{"compound": "hexagonal Gd1 Tl1 Zn1", "space_group": "P6₃/mmc", "method": "GGA-PBEsol", "formation energy from the elements [eV atom⁻¹]": -0.38}
{"compound": "tetragonal Ag2 B2 C1 Y1", "space_group": "I4/mmm", "method": "PET-OMat-S (machine-learned potential)", "formation energy from the elements [eV atom⁻¹]": -0.06}